double perovskite MoMgBa2O6 / the study of doping limits (r2SCAN, against HSE06's band edges) / p-type doping limit relative to the valence band maximum 1.14 eV / depth of the n-type pinning level below the bottom of the conduction band -0.733 eV
rutile SnO2 / the study of doping limits (r2SCAN, against HSE06's band edges) / p-type doping limit relative to the valence band maximum 0.58 eV / depth of the n-type pinning level below the bottom of the conduction band -2.52 eV
SnSc2Se4 in Fd-3m, no. 227 / the study of doping limits (r2SCAN+rVV10, against HSE06's band edges) / p-type doping limit relative to the valence band maximum -0.39 eV
GeSiO4 in P3_121, no. 152 / the study of doping limits (r2SCAN, against HSE06's band edges) / p-type doping limit relative to the valence band maximum 0.85 eV / depth of the n-type pinning level below the bottom of the conduction band 0.19 eV